DFT results

Within r2SCAN+rVV10, a Si atom (in a molecule with no bond to the surface; bonded to 3 H and Si; one of 2 alike) of intact adsorbed Si2H6 on bare amorphous InGaZnO4 (coverage 0.86 per nm²) (remark: one small patch, and a learned potential made the glass; at best metastable, as a reacted form is lower) is found to have a d_min(Si–H) of 1.48 Å, a distance from Si to its farthest bonded H neighbor of 1.50 Å, a r(Si-Si) of 2.35 Å and a perpendicular height above the outermost heavy atom of the adsorbate-free substrate of -0.1 Å.
Within r2SCAN+rVV10, a Si atom (bonded to 4 H, and to 2 Ni of the surface) of intact adsorbed SiH4 on NiSi(010) (clean surface, Pnma indexing, b = shortest axis) (at a coverage of 0.89/nm²) (remark: the thin slab distorts; the surface is metastable, as it has a lower form; at best metastable, as a reacted form is lower) is found to have a d_min(Si–H) of 1.48 Å, a distance from Si to its farthest bonded H neighbor of 1.68 Å, a smallest r(Si–Ni) to a substrate atom of 2.32 Å, a longest adsorbate–surface Si–Ni bond of 2.36 Å and a perpendicular height above the outermost heavy atom of the adsorbate-free substrate of 2.1 Å.